DFT results

r²SCAN on r²SCAN+rVV10 geometries gives a surface W atom (bonded to H and 10 W, and to C of the adsorbate; level with the adsorbate-free surface's top heavy atom; one of 2 alike) beside intact adsorbed (2,4-dimethylpentadienyl)(ethylcyclopentadienyl)ruthenium on pristine W(110) (at a coverage of 0.88/nm²) (remark: partly dissociated, with a bond stretched by over 18%) a Bader charge of W (ground state) of 0.11 e, a Bader charge of W (with the core hole, counting its charge) of -0.47 e and a range of the initial-state W 4f7/2 shifts over the like atoms (highest less lowest) of 0.10 eV.